- Cd₆STe₅ in P3m1: GGA-PBEsol 193 nm extinction coefficient 2.044
- CaSnO2 in Pmmn: rev-vdW-DF2 193 nm extinction coefficient 1.295
- Na₂BeGeSb₂ in P3m1: AK13 193 nm extinction coefficient 1.887, long-wavelength refractive index n∞ averaged over polarisation directions 2.889
- FeTlO₃ in R3̄, +2.25% shear deformation between [11̄00] and [112̄0]: GGA-PBEsol (remark: doubtful: two programs disagree under PBEsol) 193 nm extinction coefficient 1.541
- Ba₃GeTe₄ in P4/mmm: HSE (remark: doubtful: two programs disagree under PBEsol) 193 nm extinction coefficient 1.740
- SrCaMo2O8 in I-4: r²SCAN (remark: doubtful: two programs disagree under PBEsol) 193 nm extinction coefficient 0.641
- V₃SnO₈ in P2: r²SCAN (remark: doubtful: two programs disagree under PBEsol) 193 nm extinction coefficient 1.254
- Na₂SnCl₄I₂ in I4/mmm: GGA-PBEsol 193 nm extinction coefficient 1.065
- NiAs-type barium oxide: r²SCAN (remark: doubtful: two programs disagree under PBEsol) 193 nm extinction coefficient 0.919
- SrGe3Te4 in Pm: GGA-PBEsol 193 nm extinction coefficient 2.011
- InAl₃AsSb₃ in Amm2: GGA-PBEsol 193 nm extinction coefficient 2.175
- SiGeO₄ in I4̄: r²SCAN (remark: doubtful: two programs disagree under PBEsol) 193 nm extinction coefficient 0.073